Calculated properties

1. InGaZnO4 (amorphous), O atom (of a hydroxyl; neighbours Zn at 1.93 Å (which has 4 O), In at 2.13 Å (6 O), Zn at 2.17 Å (5 O); H at 0.979 Å; 0.98 Å from the defect) at interstitial H (charge +1; as a hydroxyl; nearest metals Zn at 2.2 Å, Zn at 2.4 Å, In at 2.5 Å, Ga at 2.7 Å and Ga at 2.8 Å): r²SCAN with half a core hole (remark: such values missed their lab check; a learned potential made the glass) shift of the onset of the O K-edge absorption (relative to the same atom without the defect) 1.55 eV, shift of the centroid of the O K-edge absorption (relative to the same atom without the defect) 1.27 eV